rutile GeO2, Pd at the Ge position, charge -1, spin 1/2, about C2h symmetry, nucleus: Ge with 6 O at 1.86 to 1.92 Å, 3.43 Å from the atom with the most spin, mean of 2 alike | DFT-HSE06 (remark: rough, as it's sensitive to the k-mesh; the isotropic part lacks core polarization) | isotropic ⁷³Ge hyperfine constant: -2.23 MHz | ⁷³Ge axial hyperfine parameter b (defined by A∥ = a + 2b): -0.12 MHz
diamond-cubic Ge, Cu on a lattice site, at the measured lattice, charge -1, spin 1, about C3v symmetry, nucleus: Ge with 4 Ge at 2.45 Å, 6.2 Å from the atom with the most spin, mean of 3 alike | PBEsol on HSE06 geometries (remark: the ground state is unsure; probably depends on the cell's size; sensitive to the k-mesh; the isotropic part lacks core polarization) | isotropic ⁷³Ge hyperfine constant: -1.55 MHz | ⁷³Ge axial hyperfine parameter b (defined by A∥ = a + 2b): -0.52 MHz
zincblende GeSi, Cd at the Si position, an ordered alloy, charge 0, spin 1, about C3v symmetry, nucleus: Ge with 3 Si at 2.37 Å and 1 Cd at 2.50 Å, 4.21 Å from the atom with the most spin | r²SCAN on HSE06 geometries (remark: the ground state is unsure; probably depends on the cell's size; rough, as it's sensitive to the k-mesh; the isotropic part lacks core polarization) | isotropic ⁷³Ge hyperfine constant: 2.71 MHz | ⁷³Ge axial hyperfine parameter b (defined by A∥ = a + 2b): 0.35 MHz
diamond (C), Ge on a lattice site neighboring O on a lattice site, charge -1, spin 1/2, about C1 symmetry, nucleus: Ge with 1 O at 1.71 Å and 4 C at 1.81 to 2.24 Å, part of the defect, 2.57 Å from the atom with the most spin | PBEsol on HSE06 geometries (remark: the isotropic part lacks core polarization) | isotropic ⁷³Ge hyperfine constant: 5.20 MHz | ⁷³Ge axial hyperfine parameter b (defined by A∥ = a + 2b): 0.41 MHz